Computed values

When tin at the Σ9 (114)[11̄0] symmetric tilt grain boundary in bcc molybdenum (one solute atom per 0.84 nm²) is calculated with r²SCAN (remark: not checked against measurements), the surface binding energy of the solute relative to a substitutional site in bulk Mo, negative for binding, at the most stable site on either fracture surface is -2.96 eV.